DFT results

Compound; Space group; Case; Functional; Remark; Result
triclinic YBO3; P-1, No. 2; 600 K; DFT (r2SCAN); -; "100 × F_cubic/F_harmonic at classical thermal displacements 18; four-phonon percentage of the total scattering rate of heat-carrying phonons 16; percentage of κ_lat carried by phonon coherences 32"
CaBi2F12; P-1; -; r2SCAN+rVV10; without LO-TO splitting; ω_max(Γ) 599 cm⁻¹
orthorhombic Zn3BeO4; Pmn21, No. 31; -; DFT (r2SCAN); -; "single-axis rms displacement u_rms (Zn, 298 K) 0.080 angstrom; single-axis rms displacement u_rms (Be, 298 K) 0.076 angstrom; single-axis rms displacement u_rms (O, 298 K) 0.075 angstrom"
KSbClF3; Pbca; -; DFT (r2SCAN); -; "RMS atomic displacement (Cl, a axis, 298 K) 0.153 angstrom; rms displacement of Cl along the b axis at 298 K 0.169 angstrom; root mean square atomic displacement (Cl, ∥ c, 298 K) 0.174 angstrom; RMS atomic displacement (F, a axis, 298 K) 0.159 angstrom; rms displacement of F along the b axis at 298 K 0.166 angstrom; root mean square atomic displacement (F, ∥ c, 298 K) 0.186 angstrom"
cubic VN; -; -; DFT (r2SCAN); -; "phonon free energy F_ph(50 K) 67 meV per atom; phonon free energy F_ph(100 K) 67 meV per atom; phonon free energy F_ph(200 K) 59 meV per atom; phonon free energy F_ph(298 K) 45 meV per atom; phonon free energy F_ph(600 K) -35 meV per atom; phonon free energy F_ph(1000 K) -196 meV per atom"
cubic Cs2PoBr6; Fm-3m, No. 225; n-type carriers; HSE06 + spin-orbit coupling; -; "thermopower at 600 K for a doping level of 1e+18 cm⁻³ -678 uV/K; thermopower at 600 K for a doping level of 1e+19 cm⁻³ -481 uV/K; thermopower at 600 K for a doping level of 1e+20 cm⁻³ -287 uV/K; thermopower at 600 K for a doping level of 1e+21 cm⁻³ -101 uV/K"
L10 MnGa; P4/mmm, No. 123; 300 K; DFT (r2SCAN); "metallic, and in good metals electrons carry most of the heat; the lattice part leaves out scattering by electrons, so may be too high"; "electronic thermal conductivity at 300 K from the Wiedemann–Franz law (PBEsol) 37 W/mK; lattice thermal conductivity (k_L) 15 W/mK; k_L (no isotope scattering) 16 W/mK; polycrystalline lattice thermal conductivity (100 nm grain size) 12 W/mK; phonon thermal diffusivity D_ph 5.5 mm²/s; isochoric volumetric heat capacity 2.77 MJ/(m³ K); anharmonic phonon linewidth as a percentage of phonon frequency (weighted by heat capacity) 0.96"
TeSO4; Ima2; holes; r2SCAN + spin-orbit coupling; -; "thermopower at 900 K for a doping level of 1e+18 cm⁻³ 804 uV/K; thermopower at 900 K for a doping level of 1e+19 cm⁻³ 606 uV/K; thermopower at 900 K for a doping level of 1e+20 cm⁻³ 407 uV/K; thermopower at 900 K for a doping level of 1e+21 cm⁻³ 206 uV/K"
CaTiN2; Pmmn; -; DFT (r2SCAN); -; "average on-site force constant of Ca 93 N/m; average on-site force constant of Ti 427 N/m; average on-site force constant of N 224 N/m"
monoclinic Sr2Ga2SiO7; P21, No. 4; -; DFT (r2SCAN); without LO-TO splitting; ω_max(Γ) 996 cm⁻¹
hexagonal MoTe2; P-6m2, No. 187; -; HSE06 + spin-orbit coupling; -; "intrinsic σ/τ at 600 K 0.00013 ×10¹⁸ per Ω m s; intrinsic σ/τ at 900 K 0.010 ×10¹⁸ per Ω m s"
Sr4P2Te; Fd-3m; holes; r2SCAN + spin-orbit coupling; -; "thermopower at 600 K for a doping level of 1e+18 cm⁻³ 769 uV/K; thermopower at 600 K for a doping level of 1e+19 cm⁻³ 570 uV/K; thermopower at 600 K for a doping level of 1e+20 cm⁻³ 372 uV/K; thermopower at 600 K for a doping level of 1e+21 cm⁻³ 173 uV/K"
AgCoO2; P63/mmc; at 300 K; r2SCAN+U; -; "median speed of heat-carrying phonons along the lowest-κ direction 4.4 km s⁻¹; median phonon lifetime (heat-carrying modes, minimum-κ direction) 53 ps"
cubic HfZr3N; Pm-3m, No. 221; -; PBEsol + spin-orbit coupling; -; "plasma frequency 4.4 eV; ⟨v_F²⟩^(1/2) 0.40 ×10⁶ m/s; N(E_F) for both spins 0.85 per eV per atom; electron-phonon coupling strength 0.49; transport e-ph coupling strength (λ_tr) 0.48; phonon energy at 50% of the integrated transport EPC strength λ_tr 16 meV"
CuGaSeS; I212121; at 300 K; DFT (r2SCAN); -; "lattice thermal conductivity (k_L) 7.1 W/mK; k_L (no isotope scattering) 7.1 W/mK; polycrystalline lattice thermal conductivity (100 nm grain size) 3.0 W/mK; phonon thermal diffusivity D_ph 3.7 mm²/s; isochoric volumetric heat capacity 1.90 MJ/(m³ K); anharmonic phonon linewidth as a percentage of phonon frequency (weighted by heat capacity) 2.3"
monoclinic Na3BiO4; P2/c, No. 13; holes; r2SCAN + spin-orbit coupling; The holes are so heavy that they may hop rather than move in bands, which the calculation assumes; "thermopower at 900 K for a doping level of 1e+18 cm⁻³ 866 uV/K; thermopower at 900 K for a doping level of 1e+19 cm⁻³ 672 uV/K; thermopower at 900 K for a doping level of 1e+20 cm⁻³ 473 uV/K; thermopower at 900 K for a doping level of 1e+21 cm⁻³ 276 uV/K"
tetragonal CaScS2F; P4/nmm, No. 129; -; DFT (r2SCAN); -; "single-axis rms displacement u_rms (Ca, 0 K) 0.049 angstrom; single-axis rms displacement u_rms (Sc, 0 K) 0.048 angstrom; single-axis rms displacement u_rms (S, 0 K) 0.053 angstrom; single-axis rms displacement u_rms (F, 0 K) 0.059 angstrom"
Ba3CaMo2O9; C2; -; r2SCAN+U; without LO-TO splitting; ω_max(Γ) 809 cm⁻¹
SrSnSeS; Pmm2; -; r2SCAN + spin-orbit coupling; The undoped crystal's own electrons and holes change the coefficient by 10 μV/K or more up to 10¹⁸ per cm³ at 600 K and up to 10¹⁹ at 900 K, and the second set's often at heavier doping and lower temperature too. Those values hang on the gap, and on giving electrons and holes the same relaxation time. r2SCAN usually makes a gap too narrow. HSE06 gives these bands a gap of 0.47 eV; "intrinsic carrier concentration n_i at T = 300 K 6.3e+15 cm^-3; intrinsic carrier concentration n_i at T = 600 K 4.7e+17 cm^-3; intrinsic carrier concentration n_i at T = 900 K 2.9e+18 cm^-3"
tetragonal Zn2SnSe4; I-4, No. 82; 300 K; r2SCAN+rVV10; -; "κ_ph ∥ a 6.4 W/mK; κ_L,b 6.4 W/mK; lattice thermal conductivity along the c axis 5.9 W/mK"
orthorhombic AgTaO3; Cmcm; electrons; r2SCAN + spin-orbit coupling; -; "thermopower at 900 K for a doping level of 1e+18 cm⁻³ -724 uV/K; thermopower at 900 K for a doping level of 1e+19 cm⁻³ -526 uV/K; thermopower at 900 K for a doping level of 1e+20 cm⁻³ -331 uV/K; thermopower at 900 K for a doping level of 1e+21 cm⁻³ -148 uV/K"
monoclinic Cu2(AsO4)Cl; P21/m, No. 11; 300 K; DFT (r2SCAN); -; "100 × F_cubic/F_harmonic at classical thermal displacements 18; four-phonon percentage of the total scattering rate of heat-carrying phonons 15; percentage of κ_lat carried by phonon coherences 12"
wülfingite (Zn(OH)2); -; 300 K; DFT (r2SCAN); -; "ω at 50% κ_ph accumulation (100 nm grains) 56 cm⁻¹; ω at 90% κ_ph accumulation (100 nm grains) 111 cm⁻¹"
orthorhombic Na3AlAs2; Ibam, No. 72; -; DFT (r2SCAN); -; static dielectric constant 15.1